r2SCAN+rVV10 predicts that the tetragonal CdZnTe$_2$(001) [zincblende (100)]/cubic LiBr(100) interface has an interfacial work of separation of 0.212 J/m², a shortest interatomic distance across the interface of 2.98 Å and an interface dipole of 0.279 eV.

r2SCAN+rVV10 gives the rhombohedral Ba$_2$BiSbO$_6$(10$\bar{1}$4)/hexagonal WSe$_2$(0001) interface, lattice match 2 an interfacial work of separation of 0.346 J/m², a shortest interatomic distance across the interface of 2.91 Å and an interface dipole of -0.0567 eV.

r2SCAN+rVV10 gives the hexagonal AlN(10$\bar{1}$0)/tetragonal BaHBr(001) interface an interfacial work of separation of 0.440 J/m², a shortest interatomic distance across the interface of 2.57 Å and an interface dipole of 0.468 eV.

r2SCAN+rVV10 predicts that Pnnm CaBr2(110) on R-3c Al2O3(11-23) has an interfacial work of separation of 1.13 J/m², a shortest interatomic distance across the interface of 2.25 Å and an interface dipole of 1.49 eV.

r2SCAN+rVV10 gives the rhombohedral NaScO$_2$(10$\bar{1}$4)/tetragonal Ba$_2$SnO$_4$(001) interface an interfacial work of separation of 0.614 J/m², a shortest interatomic distance across the interface of 2.18 Å and an interface dipole of 0.960 eV.

r2SCAN+rVV10 predicts that the cubic ScS(100)/rhombohedral Sb$_2$Te$_3$(0001) interface (remark: this method failed a lab check: work of separation) has an interfacial work of separation of 0.683 J/m².

r2SCAN+rVV10 predicts that the cubic MgO(100)/tetragonal CsN$_3$(112) interface has an interfacial work of separation of 0.436 J/m², a shortest interatomic distance across the interface of 2.29 Å and an interface dipole of 1.27 eV.

r2SCAN+rVV10 predicts that R-3m Ba2NF(10-14) on F-43m LiAlSi(110) has an interfacial work of separation of 0.983 J/m², a shortest interatomic distance across the interface of 1.88 Å and an interface dipole of -2.88 eV.